DFT results

[r²SCAN] amorphous In-Ga mixed oxide with a molar In-to-Ga ratio of 1:2, O atom (bonded to 1 In and 2 Ga; 2.43 Å from the defect) at interstitial H (charge +1; as a hydroxyl; nearest metals Ga at 2.3 Å, Ga at 2.4 Å, In at 2.5 Å, Ga at 3.0 Å and In at 3.0 Å) (remark: such values missed their lab check; a learned potential made the glass; the sign means little, as η is near 1): nuclear quadrupole coupling constant C_Q of ¹⁷O = -3.09 MHz, asymmetry parameter η of the electric field gradient tensor = 0.97
[LAK on r2SCAN geometries] amorphous In-Ga mixed oxide with a molar In-to-Ga ratio of 1:1, O atom (bonded to 3 Ga; 2.49 Å from the defect) at interstitial H (charge -1; as H on metal; nearest metals Ga at 1.7 Å, In at 1.9 Å, Ga at 2.9 Å, Ga at 3.0 Å and In at 3.5 Å) (remark: such values missed their lab check; a learned potential made the glass; usually not the lowest form at this charge): nuclear quadrupole coupling constant C_Q of ¹⁷O = 4.45 MHz
[r²SCAN] amorphous indium gallium zinc oxide with an atomic ratio of In:Ga:Zn = 1:3:6, O atom (bonded to 1 In, 1 Ga and 2 Zn; 2.71 Å from the defect) at interstitial H (charge -1; as H on metal; nearest metals Zn at 1.7 Å, Ga at 1.9 Å, Ga at 2.8 Å, In at 2.8 Å and Zn at 2.9 Å) (remark: such values missed their lab check; a learned potential made the glass; usually not the lowest form at this charge; the sign means little, as η is near 1): nuclear quadrupole coupling constant C_Q of ¹⁷O = -2.45 MHz, asymmetry parameter η of the electric field gradient tensor = 0.95
[r²SCAN] amorphous In-Zn oxide (In:Zn = 5:1), O atom (bonded to 3 In and 1 Zn at 2.03 to 2.32 Å), defect-free, quenched sample 4 (remark: such values missed their lab check; a learned potential made the glass): nuclear quadrupole coupling constant C_Q of ¹⁷O = 4.52 MHz, asymmetry parameter η of the electric field gradient tensor = 0.55